ordered Ga0.5Al0.5As0.5Sb0.5 (R3m)
functional: PET-OMat-S (machine-learned potential)
elastic constant C44: 28.01 GPa
Poisson's ratio (Hill average): 0.253
Vickers hardness (empirical estimate): 4.904 GPa
longitudinal speed of sound in a polycrystal: 4.641 km/s
transverse speed of sound in a polycrystal: 2.668 km/s
elastic Debye temperature: 295.2 K